Computed values

r2SCAN0 gives CsI2Cl (space group R-3m) an energy of mixing from CsCl3 and CsI3 in the R-3m structure of 139.2 meV/atom.